Simulation summary

Zr2Ti3Si4(1 1 -1) surface (P2_1/c); r²SCAN; γ_surf 2.35 J m⁻²
MgIn2GeN4 (I-42m); evGW0 from r2SCAN; minimum vertical QP gap in eigenvalue-only self-consistent GW with fixed W (evGW0) 2.19 eV